Calculated properties

Compound  Symmetry  Theory  Result
CaO6Pb2Te  P21/c  r2SCAN meta-GGA  atomic volume 15 Å³ per atom
WC-type zirconium monosulfide(20-21) slab  -  r2SCAN meta-GGA  surface energy 1.7 J/m^2